Simulation summary

Task: estimate the HSE06 result for Ag4Cu (I4/m).
Answer: density of states within about 0.2 eV of the Fermi energy 0.229 states/eV per atom

Task: estimate the r2SCAN+SOC result for a (110) slab of PtCuAl (F-43m) (8.2 Å thin film).
Answer: WF 4.58 eV

Q: What does r2SCAN+SOC give for a neutral S vacancy (Vac_S) (next to 2 Mo and 1 V) in a sheet of MoVS4 (36-atom host supercell)?
A: The WF is 5.89 eV.

Q: What does MACE-MPA-0 (machine-learned potential) give for a (100) slab of SrIrSi (P4/nmm) (8.2 Å thin film)?
A: The γ_surf is 0.96 J/m².

Task: estimate the PBEsol result for Bi at the Ge position (BiGe) in Nb2Mn3Ge (P63/mmc) (dopant: Bi, 16.7%).
Answer: lattice constant a 4.864 angstrom, c-axis lattice parameter 7.970 angstrom, average nearest-neighbor distance at the 6-coordinate dopant site 2.592 angstrom and ΔV_atom/V_atom 2.199 %

Q: What does HISS give for a (11-20) slab of CsNaPH (P3m1) (10.2 Å thin film)?
A: The electron affinity (EA) is 1.61 eV.

Q: What does MACE-MPA-0 (machine-learned potential) give for Cd2HgZn3Te6 (P31m)?
A: The V/N is 33.2 Å^3/atom.

Q: What does r²SCAN give for MgAl2Nb6C3 (Cm)?
A: The volumetric mass density is 6.222 g/cm3, the nearest-neighbor distance averaged over all atoms is 2.359 angstrom, the lattice constant a is 5.382 angstrom, the cell length b is 9.323 angstrom, the c-axis lattice parameter is 7.367 angstrom and the lattice parameter β (conventional cell) is 104.1 deg.